Simulation summary

- Ti2HgCl4 [C2/m]: r2SCAN+D3(BJ) cell length a 18.17 angstrom, b-axis lattice constant 3.222 angstrom, cell length c 5.829 angstrom, ∠(a, c) of the conventional cell 92.56 degrees